interstitial Ti inside the layer in free-standing monolayer 1T-HfS2 was studied in rev-vdW-DF2 (remark: depends on the cell's size; a carrier spreads over the cell; the same atoms are lower as another defect; not checked against measurements), where its E_f^0 referenced to hcp titanium equals 1.47 eV. Within LAK on r2SCAN geometries, a Ga atom (bonded to 4 O; 3.77 Å from the defect) at an O vacancy (charge +2; the missing O was bonded to 2 In, 1 Ga and 1 Zn; nearest metals In at 2.3 Å, In at 2.3 Å, Zn at 2.5 Å, Ga at 2.9 Å and In at 3.3 Å) in amorphous indium gallium zinc oxide with an atomic ratio of In:Ga:Zn = 5:1:3 (remark: such values missed their lab check; a learned potential made the glass; the structure isn't a minimum in HSE06; includes a lasting rearrangement of the glass; the sign means little, as η is near 1) is found to have a C_Q(⁷¹Ga) of 17.9 MHz. Within transition-state theory on optB88-vdW//r2SCAN+rVV10, HfCl4 adsorbed on a full inhibitor layer of trimethoxy(propyl)silane (bound by Si(nPr)(OMe)3 + H* → SiC5H13O2* + CH4O; 2.5 per nm²) on a-HfO₂ (6.7 OH/nm²) (1.19 nm² slab cell, gas phase at 10 Pa) (remark: not checked against measurements; it binds more strongly between the inhibitors; one patch of a glass that a learned potential made; rates may be too high at low temperature; with estimated vibrations) is found to have a log10 of the equilibrium site occupancy (fraction of sites) by the intact molecule at 250 °C, neglecting reactions of -3.1. a neutral He atom interacting with a neutral Cu atom in vacuum (in the lowest electronic state located) was studied in scalar-relativistic r2SCAN, where its energy of the highest occupied orbital at an internuclear distance of 2 Å equals -4.82 eV, its energy of the highest occupied orbital at an internuclear distance of 2.2 Å equals -4.86 eV, its energy of the highest occupied orbital at an internuclear distance of 2.4 Å equals -4.84 eV, its energy of the highest occupied orbital at an internuclear distance of 2.6 Å equals -4.85 eV and its energy of the highest occupied orbital at an internuclear distance of 2.8 Å equals -4.87 eV. An O atom (bonded to H and C; donating an H bond to N) of intact adsorbed acetic acid on clean (101̄0)-oriented GaN surface (surface concentration Γ = 1.01 nm⁻²) was studied in HSE06 ΔSCF on r2SCAN+rVV10 geometries (remark: its lab check passed, but had no case like this; at best metastable, as a reacted form is lower), where its O 1s binding energy (referenced to the vacuum level of the adsorbate-free surface, calibrated to one measured line) equals 536.39 eV. Within PBE0-D3(BJ), the gas-phase reaction Sn(tBu)(NMe2)3 → SnH(tBu)(NMe2)2 + MeN=CH2 (remark: not checked against measurements) is found to have a molar enthalpy of reaction, Δ_rH_m, at 298 K of 105.2 kJ mol⁻¹ and a ΔS_rxn at 298 K and 1 bar of 179 J/(mol K). Within HISS, a nitrogen substitutional on oxygen (NO) in wurtzite zinc(II) oxide (total magnetic moment 2 μB for q = +1 and 1 μB for q = 0) (remark: one charge is never the lowest (negative U)) is found to have a generalized coordinate change ΔQ, charge states +1/0 of 3.44 amu^½ Å and a ΔR_max between charge states +1 and 0 of 0.25 Å. Ge on Ga's site next to interstitial O in β-Ga2O3 (C2/m) (charge -1, on the Ga site with 4 O at 1.84 to 1.87 Å, atom: Ga with 5 O at 1.87 to 1.95 Å, 1.9 Å from the defect) was studied in r2SCAN ΔSCF (remark: such values missed their lab check, which had only other elements), where its ΔEB(Ga 2p) relative to the same site in the perfect lattice equals -0.76 eV, its Ga 2p binding energy minus its site-averaged value in the defect-free lattice equals -0.72 eV, its Ga 2p initial-state CLS vs. the equivalent site in defect-free bulk equals -0.77 eV and its screening contribution to the Ga 2p binding-energy shift with respect to the corresponding site in the pristine crystal equals 0.01 eV.